DFT results

[r2SCAN] monoclinic HfO2 in P21/c, K on Hf's site (remark: this charge state isn't settled): d_min(K–O), q = +1 = 2.32 Å, magnitude of the K displacement from its lattice site for defect charge +1 = 0.92 Å, d_min(K–O), q = -1 = 2.32 Å, magnitude of the K displacement from its lattice site for defect charge -1 = 0.20 Å, d_min(K–O), q = -2 = 2.32 Å, magnitude of the K displacement from its lattice site for defect charge -2 = 0.19 Å
[HSE06] IGZO in R3m, interstitial K atom (K_i): d_min(K–O), q = +1 = 2.27 Å
[HSE06] cubic yttrium(III) oxide, interstitial K atom (K_i) (remark: this charge state isn't settled): d_min(K–O), q = -1 = 2.43 Å
[HSE06] MgO in Fm-3m, K on Mg's site: d_min(K–O), q = 0 = 2.22 Å, magnitude of the K displacement from its lattice site for defect charge 0 = 0.03 Å, d_min(K–O), q = -1 = 2.32 Å, magnitude of the K displacement from its lattice site for defect charge -1 = 0.00 Å
[DD-RSH-CAM] monoclinic ZrO2 in P21/c, interstitial K (remark: this charge state isn't settled): d_min(K–O), q = -1 = 2.24 Å
[HSE06] sinoite (disilicon dinitride oxide), K atom occupying a Si lattice site (K_Si): d_min(K–O), q = +2 = 2.37 Å, magnitude of the K displacement from its lattice site for defect charge +2 = 2.57 Å, d_min(K–O), q = +1 = 2.37 Å, magnitude of the K displacement from its lattice site for defect charge +1 = 2.32 Å, d_min(K–N), q = -1 = 2.49 Å, magnitude of the K displacement from its lattice site for defect charge -1 = 2.73 Å
[HSE06] α-tin(II) oxide, interstitial K atom (K_i): d_min(K–O), q = +1 = 2.55 Å
[r2SCAN] inverse spinel dizinc stannate in P4_122, interstitial K atom (K_i): d_min(K–O), q = +1 = 2.22 Å
[r2SCAN] cubic indium sesquioxide, interstitial K atom (K_i): d_min(K–O), q = +1 = 2.41 Å
[r2SCAN] ZrSiO4 in I41/amd, K on Zr's site (remark: this charge state isn't settled): d_min(K–O), q = -1 = 2.28 Å, magnitude of the K displacement from its lattice site for defect charge -1 = 0.19 Å, d_min(K–O), q = -2 = 2.32 Å, magnitude of the K displacement from its lattice site for defect charge -2 = 0.02 Å, d_min(K–O), q = -3 = 2.33 Å, magnitude of the K displacement from its lattice site for defect charge -3 = 0.00 Å
[HSE06] alpha-aluminium oxide in R-3c, interstitial K atom (K_i) (remark: this charge state isn't settled): d_min(K–O), q = -1 = 2.17 Å
[r2SCAN] rutile SnO2 in P42/mnm, K on Sn's site: d_min(K–O), q = -2 = 2.28 Å, magnitude of the K displacement from its lattice site for defect charge -2 = 0.35 Å, d_min(K–O), q = -3 = 2.29 Å, magnitude of the K displacement from its lattice site for defect charge -3 = 0.22 Å